First-principles data

GaN/In0.1875Al0.0625Ga0.75N heterostructure grown on ZnO(0001) by HSE06 with spin–orbit coupling (remark: this method failed a lab check: barrier for holes) -> hole barrier from the first layer into the second -0.068 eV
BaSn0.5Ti0.5O3/LaScO3 on BaSn0.5Ti0.5O3(001) by a dielectric-dependent hybrid with spin–orbit coupling -> hole barrier from the first layer into the second -0.196 eV, calculated first layer's gap 4.799 eV, calculated second layer's gap 6.160 eV
β-Al0.25Ga1.75O3/β-Al1.5Ga0.5O3 on β-Al1.5Ga0.5O3(010) by a dielectric-dependent hybrid with spin–orbit coupling (remark: this method failed a lab check: barrier for holes) -> hole barrier from the first layer into the second 0.200 eV
KTa0.5Nb0.5O3/PbSnO3 heterostructure grown on KTa0.5Nb0.5O3(001) by a dielectric-dependent hybrid with spin–orbit coupling -> hole barrier from the first layer into the second -0.483 eV, calculated first layer's gap 3.288 eV, calculated second layer's gap 3.181 eV
Al0.6875Ga0.3125As0.4375Sb0.5625/Al0.625Ga0.375As0.8125Sb0.1875 heterostructure grown on InP(001) by HSE06 with spin–orbit coupling -> hole barrier from the first layer into the second 0.211 eV, calculated first layer's gap 1.483 eV
LaScO3/Ba0.5Sr0.5HfO3 heterostructure grown on LaInO3(001) by a dielectric-dependent hybrid with spin–orbit coupling -> hole barrier from the first layer into the second 0.441 eV, calculated first layer's gap 6.049 eV, calculated second layer's gap 6.001 eV
AgTa0.5Nb0.5O3/PbTiO3 heterostructure grown on PrScO3(001) by a dielectric-dependent hybrid with spin–orbit coupling -> hole barrier from the first layer into the second -0.434 eV, calculated first layer's gap 2.628 eV, calculated second layer's gap 2.304 eV
LaScO3/K0.5Na0.5NbO3 heterostructure grown on CaZrO3(001) by a dielectric-dependent hybrid with spin–orbit coupling -> hole barrier from the first layer into the second -0.180 eV, calculated first layer's gap 6.189 eV, calculated second layer's gap 2.925 eV
Mg0.1875Zn0.8125O/Mg0.375Zn0.625O on ZnO(10−10) by HSE06 with spin–orbit coupling (remark: this method failed a lab check: barrier for holes) -> hole barrier from the first layer into the second 0.218 eV
KNbO3/LaAl0.25Sc0.75O3 heterostructure grown on LaAl0.25Sc0.75O3(001) by a dielectric-dependent hybrid with spin–orbit coupling -> hole barrier from the first layer into the second 0.110 eV, calculated first layer's gap 2.904 eV, calculated second layer's gap 6.285 eV
PbSnO3/BiScO3 heterostructure grown on BiScO3(001) by a dielectric-dependent hybrid with spin–orbit coupling -> hole barrier from the first layer into the second -0.171 eV, calculated first layer's gap 3.043 eV, calculated second layer's gap 3.488 eV
Ge/AlGaAs (6.25% Al) heterostructure grown on GaAs(110) by HSE06 with spin–orbit coupling -> hole barrier from the first layer into the second 0.628 eV, calculated first layer's gap 0.711 eV, calculated second layer's gap 1.377 eV
BiInO3/K0.5Ag0.5NbO3 heterostructure grown on NdScO3(001) by a dielectric-dependent hybrid with spin–orbit coupling -> hole barrier from the first layer into the second 0.237 eV, calculated first layer's gap 3.551 eV, calculated second layer's gap 2.705 eV
In0.1875Al0.125Ga0.6875N/GaN heterostructure grown on GaN(10−10) by HSE06 with spin–orbit coupling (remark: this method failed a lab check: barrier for holes) -> hole barrier from the first layer into the second 0.109 eV
K0.5Na0.5Ta0.5Nb0.5O3/LaAl0.25Sc0.75O3 heterostructure grown on K0.5Na0.5Ta0.5Nb0.5O3(001) by a dielectric-dependent hybrid with spin–orbit coupling -> hole barrier from the first layer into the second -0.095 eV, calculated first layer's gap 3.460 eV, calculated second layer's gap 6.293 eV
GaAsP (6.25% P)/CdMgS (56.25% Cd) heterostructure grown on Ge(110) by HSE06 with spin–orbit coupling -> hole barrier from the first layer into the second 1.814 eV, calculated first layer's gap 1.350 eV, calculated second layer's gap 2.959 eV
β-Al1.25In0.5Ga0.25O3/β-(Al0.25Ga0.75)2O3 heterostructure grown on β-Ga2O3(010) by a dielectric-dependent hybrid with spin–orbit coupling (remark: this method failed a lab check: barrier for holes) -> hole barrier from the first layer into the second -0.213 eV